compound & space group & case & theory & result \\
\hline
ScPd2CuGa2 & P-3m1 & - & DFT (PBEsol) & density of states N(E) averaged over approximately E$_{F}$ ± 0.2 eV 0.435 states/eV per atom; G$_{VRH}$ 20.57 GPa; E$_{Hill}$ 58.56 GPa; C11 229.5 GPa; C12 130.4 GPa; C13 89.41 GPa \\
ordered Hf$_{2}$Se$_{0.5}$S$_{0.5}$ & No. 187 & - & DFT (PBEsol) & density of states N(E) averaged over approximately E$_{F}$ ± 0.2 eV 0.449 states/eV per atom; G$_{VRH}$ 77.94 GPa; E$_{Hill}$ 196.0 GPa; C11 202.6 GPa; C12 83.25 GPa; C13 93.81 GPa \\
intermetallic MgHfPd$_{2}$ & No. 123 & - & OFR2 & density of states N(E) averaged over approximately E$_{F}$ ± 0.2 eV 0.528 states/eV per atom; mean Fermi speed 6.208 10⁵ m/s \\
ruthenium tungsten phosphide (RuWP$_{2}$) & No. 194 & - & SOGGA & density of states N(E) averaged over approximately E$_{F}$ ± 0.2 eV 0.472 states/eV per atom \\
intermetallic YTaGa & No. 129 & - & HSE12s & density of states N(E) averaged over approximately E$_{F}$ ± 0.2 eV 0.388 states/eV per atom \\
Y4PSb3 & Cmmm & - & r2SCAN meta-GGA & density of states N(E) averaged over approximately E$_{F}$ ± 0.2 eV 0.109 states/eV per atom; G$_{VRH}$ 43.92 GPa; E$_{Hill}$ 108.7 GPa; Poisson's ratio from the Hill-averaged bulk and shear moduli 0.237; longitudinal sound velocity v$_{l}$ (polycrystalline) 4.790 km s⁻¹; v$_{t}$ (polycrystal) 2.812 km s⁻¹ \\
intermetallic NbRuPd & No. 194 & - & vdW-DF-cx & density of states N(E) averaged over approximately E$_{F}$ ± 0.2 eV 0.723 states/eV per atom \\
Nb2PtS4Se2 & P3m1 & - & rev-vdW-DF2 & density of states N(E) averaged over approximately E$_{F}$ ± 0.2 eV 0.509 states/eV per atom \\
Hf2ScN & P63/mmc & +2.4% uniaxial strain along [11-20], other dimensions held & DFT (PBEsol) & density of states N(E) averaged over approximately E$_{F}$ ± 0.2 eV 1.024 states/eV per atom; strain-induced change in total energy 7.331 meV atom⁻¹; uniaxial normal stress (compression negative) 5.676 GPa \\
intermetallic Ba$_{2}$MgAu & No. 38 & - & DFT (PBEsol) & density of states N(E) averaged over approximately E$_{F}$ ± 0.2 eV 0.729 states/eV per atom; mean Fermi speed 3.513 10⁵ m/s; G$_{VRH}$ 8.04 GPa; E$_{Hill}$ 21.33 GPa; orientationally averaged unscreened plasma frequency 2.833 eV; orientation-averaged ρλ product 26.18 10⁻¹⁶ Ω m² \\
ordered Nb$_{0.5}$Ta$_{0.5}$Mo$_{2}$ & No. 65 & - & HISS & density of states N(E) averaged over approximately E$_{F}$ ± 0.2 eV 0.330 states/eV per atom \\
intermetallic MgAgCu & No. 129 & - & HSE06 hybrid DFT & density of states N(E) averaged over approximately E$_{F}$ ± 0.2 eV 0.262 states/eV per atom \\